First-principles data

When a film, in (010) orientation, of Fe2C (diiron carbide) (approx. thickness 10 Å, Ni instead of the outermost Fe) is calculated with HSE06 hybrid DFT, the density of states within about 0.2 eV of the Fermi level is 0.201 states/eV per atom, the spin polarisation near the Fermi level is -10.55 % and the largest spin moment on one atom is 2.817 μB.
When a C_{i}⁰ center in epsilon carbide (Fe3C) (supercell of 24 atoms) is calculated with r2SCAN meta-GGA (remark: doubtful: the cell's symmetry or starting geometry may have kept it from a lower structure), the largest shift of a host atom is 0.197 Å.